DFT results

LuRu3BeB [P-6m2] | r²SCAN | formation enthalpy: -0.33 eV atom⁻¹
MnNiSe₂ [Pmc2₁, orthorhombic] | r2SCAN+rVV10 | cell volume per atom: 21.9 A^3/atom